According to LAK on r²SCAN geometries, a Zn atom (with a share of the trapped electrons; neighbours O at 1.99, 2.03 and 2.13 Å; nearest metal Zn at 2.67 Å; 1.44 Å from the defect) at an O vacancy (charge 0; the missing O was bonded to 4 Zn; nearest metals Zn at 1.4 Å, Zn at 1.6 Å, Zn at 1.7 Å, Zn at 2.3 Å and Zn at 3.1 Å) in amorphous In-Zn mixed oxide with a molar In-to-Zn ratio of 1:2 (remark: such values missed their lab check; a learned potential made the glass; the sign means little, as η is near 1) has a ⁶⁷Zn quadrupolar coupling constant C_Q of 10.9 MHz and an EFG asymmetry parameter η of 0.91.
According to HSE06 on r²SCAN geometries, a Zn atom (bonded to 4 O; 3.66 Å from the defect) at an O vacancy (charge +2; the missing O was bonded to 2 Ga and 1 Zn; nearest metals Zn at 1.6 Å, Ga at 2.2 Å, Ga at 2.6 Å, Zn at 3.2 Å and Ga at 3.3 Å) in amorphous Ga-Zn oxide (Ga:Zn = 1:1) (remark: such values missed their lab check; a learned potential made the glass; includes a lasting rearrangement of the glass) has a ⁶⁷Zn quadrupolar coupling constant C_Q of 40.7 MHz.
According to LAK on r²SCAN geometries, a Zn atom (bonded to 4 O; 3.84 Å from the defect) at an O vacancy holding one H (charge +1; as H on metal; the missing O was bonded to 2 Ga and 1 Zn; nearest metals Ga at 1.8 Å, Zn at 2.1 Å, Ga at 2.7 Å, Ga at 3.6 Å and Ga at 3.6 Å) in amorphous Ga-Zn mixed oxide with a molar Ga-to-Zn ratio of 2:1 (remark: such values missed their lab check; a learned potential made the glass) has a ⁶⁷Zn quadrupolar coupling constant C_Q of 28.2 MHz.
At the r²SCAN level, a Zn atom (neighbours O at 1.88, 1.97 and 2.10 Å; H at 1.64 Å; nearest metal Zn at 2.64 Å; 1.61 Å from the defect) at an O vacancy holding one H (charge +1; as H on metal; the missing O was bonded to 1 Ga and 3 Zn; nearest metals Zn at 1.6 Å, Ga at 2.3 Å, Zn at 2.5 Å, Ga at 3.0 Å and Zn at 3.2 Å) in In-Ga-Zn oxide (amorphous, 1:3:6 metal atomic ratio) (remark: such values missed their lab check; a learned potential made the glass) shows a ⁶⁷Zn quadrupolar coupling constant C_Q of 34.8 MHz and an EFG asymmetry parameter η of 0.55.
According to LAK on r²SCAN geometries, a Zn atom (bonded to 3 O; to 4 O without the defect; 2.39 Å from the defect) at an O vacancy (charge +2; the missing O was bonded to 1 In and 2 Zn; nearest metals Zn at 2.0 Å, In at 2.1 Å, Zn at 2.4 Å, Zn at 3.4 Å and Zn at 3.4 Å) in amorphous In-Zn mixed oxide with a molar In-to-Zn ratio of 1:1 (remark: such values missed their lab check; a learned potential made the glass; includes a lasting rearrangement of the glass) has a ⁶⁷Zn quadrupolar coupling constant C_Q of 57.5 MHz.
At the r²SCAN level, a Zn atom (bonded to 4 O at 1.97 to 2.09 Å) in amorphous In-Zn oxide (In:Zn = 2:1) (defect-free, quenched sample 3) (remark: such values missed their lab check; a learned potential made the glass; the sign means little, as η is near 1) shows a ⁶⁷Zn quadrupolar coupling constant C_Q of 21.4 MHz and an EFG asymmetry parameter η of 0.99.
At the r²SCAN level, a Zn atom (bonded to 4 O; 2.43 Å from the defect) at interstitial H (charge -1; as a hydroxyl; nearest metals Zn at 2.2 Å, Zn at 2.4 Å, Zn at 2.4 Å, Zn at 2.5 Å and Zn at 2.6 Å) in amorphous Ga-Zn oxide (Ga:Zn = 1:2) (remark: such values missed their lab check; a learned potential made the glass; metals trap two of the electrons, and in HSE06 such forms are almost never as stable as charge +1; includes a lasting rearrangement of the glass; the sign means little, as η is near 1) shows a ⁶⁷Zn quadrupolar coupling constant C_Q of 24.4 MHz and an EFG asymmetry parameter η of 0.96.
At the HSE06 on r²SCAN geometries level, a Zn atom (bonded to 5 O at 1.97 to 2.21 Å) in amorphous phase of InGaZnO4 (3 K/ps quench) (defect-free, quenched sample 6) (remark: such values missed their lab check; a learned potential made the glass) shows a ⁶⁷Zn quadrupolar coupling constant C_Q of 12.2 MHz.
At the HSE06 on r²SCAN geometries level, a Zn atom (bonded to 4 O; 3.90 Å from the defect) (the higher in coupling of 2 such) at an O vacancy with one H 3.5 Å away (charge -1; as H on metal; the missing O was bonded to 1 In and 3 Zn; the metals nearest to the vacant site are Zn at 1.5 Å, Zn at 2.0 Å, Zn at 2.1 Å, In at 2.1 Å and In at 3.5 Å) in amorphous In-Zn oxide (In:Zn = 1:3) (remark: such values missed their lab check; a learned potential made the glass; it may ionize in a larger cell; metals trap two of the electrons, and in HSE06 such forms are almost never as stable as charge +1) shows a ⁶⁷Zn quadrupolar coupling constant C_Q of 20.7 MHz.
At the HSE06 on r²SCAN geometries level, a Zn atom (bonded to 4 O at 1.93 to 2.06 Å) (the higher in coupling of 2 such) in amorphous In-Zn mixed oxide with a molar In-to-Zn ratio of 1:5 (defect-free, quenched sample 4) (remark: such values missed their lab check; a learned potential made the glass) shows a ⁶⁷Zn quadrupolar coupling constant C_Q of 17.9 MHz.
At the r²SCAN level, a Zn atom (bonded to 4 O at 1.93 to 2.03 Å) (the higher in coupling of 2 such) in amorphous Ga-Zn mixed oxide with a molar Ga-to-Zn ratio of 1:5 (defect-free, quenched sample 3) (remark: such values missed their lab check; a learned potential made the glass) shows a ⁶⁷Zn quadrupolar coupling constant C_Q of 21.1 MHz and an EFG asymmetry parameter η of 0.87.
At the r²SCAN level, a Zn atom (bonded to 4 O; 2.50 Å from the defect) at interstitial H (charge +1; as a hydroxyl; nearest metals Zn at 2.2 Å, In at 2.5 Å, Zn at 2.5 Å, In at 2.5 Å and In at 2.6 Å) in In-Ga-Zn oxide (amorphous, 5:1:6 metal atomic ratio) (remark: such values missed their lab check; a learned potential made the glass) shows a ⁶⁷Zn quadrupolar coupling constant C_Q of 18.1 MHz and an EFG asymmetry parameter η of 0.64.